At the r2SCAN+rVV10 shifted to the HSE06 gap level, C12H10N2O3 (space group No. 2) shows a refractive index for 589 nm light polarised at an angle of 44° to the a-axis of 1.75, a 589 nm refractive index along an indicatrix axis inclined at 34° to b of 1.90 and a refractive index for 589 nm light polarised at an angle of 54° to the a-axis of 2.11.
At the r2SCAN+rVV10 shifted to the HSE06 gap level, CdAt2 (space group No. 164) shows an ordinary-ray index of refraction at a wavelength of 589 nm of 2.75 and a refractive index at 589 nm for light polarized along c of 2.74.
At the r2SCAN+U shifted to the HSE06 gap level, NbCrO4 (space group No. 12) shows a refractive index for 589 nm light polarised at an angle of 16° to the a-axis of 2.17, a RI at 589 nm (along b) of 2.19 and a refractive index at 589 nm at 33° to the c axis of 2.28.
According to r2SCAN+U shifted to the HSE06 gap, Cr2FeAgO8 (space group No. 164) has an ordinary-ray index of refraction at a wavelength of 589 nm of 2.57 and a refractive index at 589 nm for light polarized along c of 2.44.
At the r2SCAN+rVV10 shifted to the HSE06 gap level, C16H16Cl2N4 (space group P-1) shows a refractive index at 589 nm nearly parallel to a* of 1.66, a 589 nm refractive index along an indicatrix axis inclined at 15° to b of 1.81 and a refractive index at 589 nm at 9° to the c axis of 2.02.
At the r2SCAN shifted to the HSE06 gap level, ordered LiTa0.5Nb0.5S2 (space group No. 187) shows an ordinary-ray index of refraction at a wavelength of 589 nm of 5.15 and a refractive index at 589 nm for light polarized along c of 3.12.
According to r2SCAN+rVV10 shifted to the HSE06 gap, GaCrTe3 (space group Pnma) has a refractive index along the a axis at 589 nm of 3.82, a RI at 589 nm (along b) of 3.62 and a refractive index at 589 nm for light polarized along c of 3.71.
At the r2SCAN shifted to the HSE06 gap level, YLaO3 (space group No. 11) shows a refractive index for 589 nm light polarised at an angle of 24° to the a-axis of 1.86, a refractive index at 589 nm at 35° to the c axis of 1.89 and a RI at 589 nm (along b) of 1.90.
At the r2SCAN+rVV10 shifted to the HSE06 gap level, PaPb2Rb3S6 (space group No. 12) shows a refractive index at 589 nm normal to the ab plane of 2.30, a RI at 589 nm (along b) of 2.56 and a refractive index along the a axis at 589 nm of 2.57.
According to r2SCAN shifted to the HSE06 gap, Zn2Mg2RbP3 (space group No. 166) has an ordinary-ray index of refraction at a wavelength of 589 nm of 3.05 and a refractive index at 589 nm for light polarized along c of 3.66.
According to r2SCAN+U shifted to the HSE06 gap, Fe3Na2F8 (space group No. 12) has a refractive index at 589 nm normal to the bc plane of 1.44, a refractive index at 589 nm for light polarized along c of 1.46 and a RI at 589 nm (along b) of 1.47.
At the r2SCAN+U shifted to the HSE06 gap level, Ta2CoSr3O9 (space group No. 164) shows an ordinary-ray index of refraction at a wavelength of 589 nm of 2.10 and a refractive index at 589 nm for light polarized along c of 2.08.